{"formula": "tetragonal intermetallic RhNi4", "sg": "I4/m", "xc": "GGA-PBEsol", "lowest optical phonon frequency at Γ (imaginary shown as negative) [cm^-1]": 187.2}
{"formula": "tetragonal intermetallic La2AgAu3Sn4", "sg": "P-4m2", "case": "V_Au^{×} (4-fold site), 30-atom supercell", "xc": "GGA-PBEsol", "density of states within about 0.4 eV of the Fermi energy [states/eV per atom]": 0.420}